Simulation summary

1. SbB3N4 (C2/m): r²SCAN+rVV10 density of states within about 0.4 eV of the Fermi energy 0.083 states/eV per atom
2. GdRu4Ga8 (I4/mmm), +3% biaxial strain in the (001) plane: LDA (VWN) density of states within about 0.4 eV of the Fermi energy 0.823 states/eV per atom, DOS spin polarization near E_F -4.82 %, max. atomic spin moment m_s 6.916 Bohr magnetons
3. CoCuRh4O8 (F-43m), -2.25% uniaxial strain along [001]: PBEsol (remark: doubtful) density of states within about 0.4 eV of the Fermi energy 0.435 states/eV per atom, DOS spin polarization near E_F -27.52 %
4. NbW3S7Se (Pm): GFN1-xTB (tight binding) density of states within about 0.4 eV of the Fermi energy 0.326 states/eV per atom, G_Hill 30.00 GPa, Hill Young's modulus E_H 76.81 GPa
5. orthorhombic Ni2Si, +3% biaxial strain in the (001) plane: PBE density of states within about 0.4 eV of the Fermi energy 0.429 states/eV per atom
6. ScIr6AsP3 (P-6): PBEsol density of states within about 0.4 eV of the Fermi energy 0.429 states/eV per atom
7. WTi3O8 (C2/m), +2.25% biaxial strain in the (010) plane: SCAN density of states within about 0.4 eV of the Fermi energy 0.393 states/eV per atom, DOS spin polarization near E_F 48.24 %, max. atomic spin moment m_s 0.749 Bohr magnetons
8. Ta4Nb3C7 (R-3m), +1.5% biaxial strain in the (0001) plane: PBE density of states within about 0.4 eV of the Fermi energy 0.336 states/eV per atom